Compound, Space group, System, Functional, Remark, Result
3L MoS2 (AbA/CaC/AcA), -, "stacking order: bottom → top, anions: uppercase", r2SCAN+rVV10, not checked against measurements, "⟨φ⟩_2 − ⟨φ⟩_1 (layer averages of the electrostatic potential at the atoms, numbered from the lowest layer) 61.4 mV; Δn_e transferred upwards from layer 1 to layer 2 -1.78 ×10¹² cm⁻²; ⟨φ⟩_3 − ⟨φ⟩_2 (layer averages of the electrostatic potential at the atoms, numbered from the lowest layer) -7.4 mV; Δn_e transferred upwards from layer 2 to layer 3 0.10 ×10¹² cm⁻²"
B2H6 adsorbed on β-Si3N4(0001) with 6.0 F and 6.0 NH per nm², -, "coverage 0.67 per nm², intact", r2SCAN+rVV10, -, surface deformation energy 0.01 eV; adsorbate deformation energy 0.00 eV; interaction energy of the deformed adsorbate and surface -0.30 eV; nonlocal dispersion contribution to the adsorption energy -0.17 eV
NiAl, "Pm-3m, no. 221", W_Al, r2SCAN, -, Ω_rel (supercell size: 216 sites) 5.1 Å³; minimum interatomic distance between the defect atom and Ni 2.48 Å; Bader charge of the W defect atom 0.40 e
extra O atom at an interstitial site near the amorphous Al2O3/amorphous InGa3Zn2O8 interface, -, "0.9 Å into the amorphous InGa3Zn2O8 from interface 2, bonded to 1 Al + 1 Ga + 1 O at charge +2, bonded to 1 Ga + 1 In + 1 Zn at charge -2", HSE06, one site in one model; a metastable level; the glass itself may hold the carrier; includes a wider rearrangement of the stack; the defect moves or rebonds away from this site; not converged with the cell's size; its depth differs with its charge; this method missed its lab check; includes rebonding, ΔQ between the relaxed geometries of charge states 0 and -1 26.1 amu^½ Å
gaseous B(CF3)3, -, name: tris(trifluoromethyl)borane, ωB97M-V//ωB97X-D3(BJ), the ion is at best metastable, cation relaxation energy (E_rearranged − E_neutral geometry) -3.15 eV
a-Ga-Zn-O (cation ratio Ga:Zn = 5:1), -, "Ga atom (bonded to 4 O; 3.32 Å from the defect) at an O vacancy holding one H (charge -1; as H on metal; the missing O was bonded to 3 Ga; nearest metals Ga at 1.5 Å, Ga at 1.7 Å, Ga at 1.9 Å, Ga at 3.3 Å and Ga at 3.5 Å)", HSE06 on r2SCAN geometries, "such values missed their lab check; a learned potential made the glass; metals trap two of the electrons, and in HSE06 such forms are almost never as stable as charge +1", ⁷¹Ga quadrupole coupling C_Q (eQV_zz/h) 24.4 MHz
isolated slab with 5 metal-atom layers built from bulk P42/nmc Hf0.5Zr0.5O2 in the (101) orientation, -, "indexing cell 3.6 × 3.6 × 5.2 Å, alternate-plane Hf/Zr order, substitution per face: 4 NH for O per 45 Å²", one-shot HSE06 on r2SCAN+rVV10 orbitals and geometries, not checked against measurements; sensitive to the arrangement of H; the k-mesh can miss a band edge, electron affinity χ referenced to the bulk CBM on the side with the higher vacuum level 0.69 eV; E_ea relative to the bulk conduction-band edge (face with the lower vacuum energy) 0.63 eV
hydrogenated amorphous silicon carbonitride (SiCN:H) with 39% H (modelled as Si36N22C28H54), -, "reaction Si-N + HBr → Si-Br + H-N of one molecule with one Si-N bond, at one 1.79 Å bond picked for a low product, with the attacked Si bonded to 4 N, and the leaving N to 3 Si at angles of 112° and 127° to the bond", PBE0-D3(BJ) on r2SCAN+rVV10 geometries, the same calculation in r2SCAN+rVV10 missed its lab check on reaction energies; the glass is a bond-switching model, "energy of reaction from the separated gas molecule and glass, negative when energetically favored -1.72 eV"
reaction Mo((CH3)3CN)2(N(CH3)2)2* + O* → Mo(CH3C(CH2)(CH3)N)((CH3)3CN)(N(CH3)2)2* + OH* on Mo(111), -, -, rev-vdW-DF2, this method missed its lab check, activation energy E_a (reference: reactants adsorbed separately) 0.84 eV
free pair of neutral calcium and scandium atoms, -, "lowest state found, referenced to the free atoms", scalar-relativistic Hartree-Fock, not checked against measurements, pair interaction energy at an interatomic distance of 1.8 Å 7.395 eV; pair interaction energy at an interatomic distance of 2 Å 4.557 eV; pair interaction energy at an interatomic distance of 2.2 Å 2.966 eV; pair interaction energy at an interatomic distance of 2.4 Å 1.931 eV; pair interaction energy at an interatomic distance of 2.6 Å 1.237 eV; pair interaction energy at an interatomic distance of 2.8 Å 0.782 eV
interstitial fluorine in amorphous indium gallium zinc oxide (In:Ga:Zn = 1:3:6), -, "site occupied as fluoride at defect charge -1, F lying 1.97 and 2.23 Å from two Zn cations and 2.27 Å from one In, electron chemical potential at the CBM, ½F2 reference state", r2SCAN, a learned potential made the glass; not checked against measurements; one site in one model, formation energy at charge -1 -3.06 eV
amorphous InGaZnO4 surface with an OH density of 6.9 nm⁻², -, "reaction [C4H9S]* + HfCl4 → Cl* + [C4H9S]HfCl3 at a full inhibitor layer of butanethiol (bound by BuSH + OH* → C4H9S* + H2O; 5.2 per nm²), less one molecule per cell,, supercell area 1.16 nm², p_gas = 10 Pa", transition-state theory on HSE06-D3(BJ)//r2SCAN+rVV10, "not checked against measurements; from a constrained structure, not a true saddle; one patch of a glass that a learned potential made; the products lie above the transition state; the slab has a lower form; the top may be a constrained point on the way into the layer; with estimated vibrations", "log10 k_fwd (k_fwd in s⁻¹, adsorbed reactant) at 250 °C 5.8"
clean anatase TiO2(101) surface, -, "ordered monolayer of the carboxylic acid C13H26O2 (R-COOH → RCOO* + H*, R = dodecyl, H* on a surface anion), surface density 5.17 molecules per nm², 2 in each cell", optB88-vdW on rev-vdW-DF2 geometries, not checked against measurements, energy of reaction per attached molecule starting from the unfunctionalised substrate and the gas (negative if downhill) -2.65 eV
dissociation of adsorbed NH into adsorbed H and N on Ru(0001), -, -, RPBE//rev-vdW-DF2, not checked against measurements, ΔE_rxn (species adsorbed separately) -0.15 eV
"ZrO2:Ge (Pca2₁, Ge on 6.25% of cation sites)", -, "no applied stress, random alloy modelled by one Zr30Ge2O64 SQS, single-domain, axis convention: 1 the longest axis, 3 parallel to P on the fluorite-referenced branch", LDA, not checked against measurements, elastic stiffness C11 350 GPa; elastic stiffness C22 380 GPa; elastic stiffness C33 381 GPa; elastic stiffness C23 135 GPa; elastic stiffness C13 118 GPa; elastic stiffness C12 141 GPa
bare MgO(100) surface, -, "C atom (bonded to 3 H and C; one of 2 alike) of intact adsorbed ZnEt2, areal coverage of 0.71 per square nanometer", r2SCAN ΔSCF on r2SCAN+rVV10 geometries, "its lab check passed, but had no case like this", BE(C 1s) relative to E_vac of the surface prior to adsorption (single-line experimental calibration) 289.03 eV
polar o-HfO2 co-doped with cation-site La (6.25%) and anion-site F (3.12%), -, "no applied stress, random alloy modelled by one Hf30La2O62F2 SQS, single-domain, axis convention: 1 the longest axis, 3 parallel to P on the fluorite-referenced branch", PBEsol, not checked against measurements, elastic stiffness C44 84 GPa; elastic stiffness C55 80 GPa; elastic stiffness C66 117 GPa
Si, -, "Se_Si, total magnetization (μB): 0 for q = +2, 1 for q = +1", DD-r2SCAN, "such barriers missed their lab check, and real ones can be far lower", "hole capture barrier E_b (classical, CCD, initial charge state q = +1) 1.77 eV; non-radiative hole-capture barrier by Marcus theory, starting from charge state +1 1.58 eV"
"hydroxylated (-111) surface of monoclinic ZrO2, with 4.5 bridging OH groups per nm²", -, "reaction [C4H10O3P]H* + Hf(NMe2)4 → [C4H10O3P]Hf(NMe2)3* + HNMe2 (Hf(NMe2)4 = tetrakis(dimethylamido)hafnium) at a full inhibitor layer of butylphosphonic acid (bound by BuPO3H2 + OH* → PC4H10O3* + H2O; 4.5 per nm²), less one molecule per cell,, supercell area 1.33 nm², p_gas = 10 Pa", transition-state theory on r2SCAN+rVV10, "not checked against measurements; a chelated product may be lower; from a constrained structure, not a true saddle; the reference layer relaxed to a lower form; the top may be a constrained point on the way into the layer; with estimated vibrations", "log10 of the net rate per site in s⁻¹ at 150 °C, ignoring competing reactions 0.7; log10 of the net rate per site in s⁻¹ at 250 °C, ignoring competing reactions -1.0; log10 of the net rate per site in s⁻¹ at 350 °C, ignoring competing reactions -2.1"
free pair of neutral manganese and ruthenium atoms, -, "lowest state found, positive when the dipole vector (− to +) points toward Ru", scalar-relativistic r2SCAN, -, dipole moment at a separation of 2 Å -0.11 D
a-Ga-Zn-O (cation ratio Ga:Zn = 1:5), -, "O atom (bonded to 1 Ga and 3 Zn at 1.86 to 2.14 Å), melt-quench model no. 2, without defects", LAK on r2SCAN geometries, "such values missed their lab check; a learned potential made the glass; the sign means little, as η is near 1", ¹⁷O NMR quadrupolar coupling parameter C_Q -2.72 MHz
"Eu-doped m-HfO2 (P21/c), 6.25 cat% Eu, with 1.56% compensating O vacancies", -, "zero stress, one Hf30Eu2O63 special quasirandom structure (SQS)", LDA, -, "average low-frequency dielectric constant at constant strain 17.3; minimum principal value of the static relative permittivity tensor at fixed strain 14.5; median principal value of the static relative permittivity tensor, constant strain 17.8; highest principal static relative permittivity at constant strain 19.6"
"aqueous cleavage of the In-O bond of In(OH)2(H2O)-OGa(OH)2(H2O) (a cluster model of an oxide of In, Ga, Zn or Sn, such as IGZO or ITO) by HCl", -, "3 additional explicit water molecules, 1 M preassociated etchant, incoming ligand binds to the metal first", ωB97M-V/SMD//B3LYP-D4, "this method missed its lab check; the metal has fewer neighbors than in many solids, so may react far more easily than its film; the metal may hold too few waters; ωB97M-V's barriers on metals are below measured ones; forms with a further bridge, which can be much lower, were left out", "largest free energy barrier at 25 °C measured from the reactants or any preceding minimum 38.6 kJ mol⁻¹; log₁₀(k_TST/s⁻¹) per bond (25 °C, [preassociated etchant] = 1 M) 6.0"
"H-covered Pt(111) at a coverage of 22.5 H atoms/nm², starting from the clean surface", -, "reaction 1/2 H2(g) → H(surface), 0.80 nm² surface cell", r2SCAN+rVV10, "this method missed its lab check; a rebuilt layer, which a real surface needn't reach; r2SCAN+rVV10's magnetism here may be an artefact", average reaction energy from zero to this coverage -0.38 eV; average reaction energy from 15.0 per nm² to this coverage -0.18 eV
silicon adsorption system on fcc iridium (111) with one adsorbed atom per cell, -, periodic surface cell of 102 Å², r2SCAN, -, "d(Ir–Si), mean over bonds between added atoms and substrate 2.34 Å"
InGaZnO4:F (R3m) at a doping concentration of 7.7×10²⁰ cm⁻³ (1.56% of O replaced), -, "crystal with Ga and Zn in separate layers, periodic array of neutral dopants, site beside 1 Ga and 3 Zn, at the undoped r2SCAN lattice, site symmetry 3m, no spin-orbit coupling", TASK on r2SCAN geometries, "the same calculation in HSE06 missed its lab check; another form is close in energy, and other methods may prefer it", "calculated ΔE_g (undoped host, same electron density, jellium background) -0.023 eV; blue shift of the absorption edge of the undoped host at the same electron concentration in jellium 0.906 eV; conductivity effective mass of the undoped host with an equal electron concentration in jellium 0.399 m₀; intraband plasma frequency of the pure host at equal electron doping with a homogeneous neutralizing background 1.63 eV"
Mo(H2O)(NH)* → Mo(NH)* + H2O* on the Mo/N-terminated β-Mo2N(001) surface, -, -, harmonic transition-state theory on optB88-vdW//rev-vdW-DF2, the same calculation in rev-vdW-DF2 missed its lab check on barriers, log10(k_f/s⁻¹) at 200 °C 7.3; log10(k_f/s⁻¹) at 300 °C 8.2; log10(k_f/s⁻¹) at 400 °C 8.9
the gas-phase ion-pair formation e⁻ + Ti(OH)4 → Ti(OH)3⁺ + OH⁻ + e⁻, -, -, ωB97M-V//ωB97X-D3(BJ), not checked against measurements, thermochemical threshold E_th(0 K) 10.11 eV
"interstitial N in a metal/insulator/metal stack of amorphous SiO2 between W(110) electrodes, with 1.8 more O per nm²", -, "interface #1, 1.3 Å from the electrode's outermost atomic layer, 8.8×10¹³/cm²", r2SCAN, one site in one model; only its sign was checked against measurements, electron Schottky barrier shift (positive if the effective work function rises) 0.15 eV
AlH3(N(CH3)3)* → AlH2(N(CH3)3)* + H* on Al/Rh-terminated RhAl(110), -, -, harmonic transition-state theory on rev-vdW-DF2, this method missed its lab check on barriers; it probably has a faster way to split, "log10(k_f/s⁻¹) at 200 °C 12.9; log10(k_f/s⁻¹) at 300 °C 13.0; log10(k_f/s⁻¹) at 400 °C 13.0; common logarithm of the rate constant of the back reaction in s⁻¹ per site, at 300 °C and unit coverages 12.4; log10 of the reaction probability per incident gas molecule at 300 °C 0.0"
free pair of neutral nickel and zinc atoms, -, "lowest electronic state found, unrestricted calculation", scalar-relativistic Hartree-Fock, unlike r2SCAN's, excess of α over β electrons at an interatomic distance of 1.6 Å 2
"NiAl(001)/PbTiO3(001)/NiAl(001) capacitor (P4mm film, Ni-terminated electrodes) under short-circuit boundary conditions", -, "abrupt interfaces, CsCl-type NiAl strained to match a single-domain, PbO-terminated film of 17 cation planes", PBEsol on r2SCAN+rVV10 geometries, the same calculation in HSE06 missed its lab check; a band edge may be pinned at the Fermi level, n-type SBH (polarization away from the interface) 0.93 eV; Schottky barrier for electrons Φ_Bn (P toward the contact) 0.30 eV; hole barrier Φ_h at the interface with negative bound polarization charge 0.74 eV; Schottky barrier for holes Φ_Bp (P toward the contact) 1.38 eV